Computed values

[PBE0-D3(BJ) on r2SCAN+rVV10 geometries] amorphous SiC:H with a hydrogen content of 42 at.% (simulation cell Si40C44H60), reaction Si-Si + H2S → Si-SH + H-Si of one molecule with one Si-Si bond, at a representative 2.39 Å Si–Si bond, attacked Si coordinated by 1 H, 2 C and 1 Si, leaving Si by 2 C and 2 Si at 95°, 115° and 130° to the bond (remark: not checked against measurements; the glass is a bond-switching model): relative energy ΔE of the reactant complex (free gas + empty glass = 0) = 0.14 eV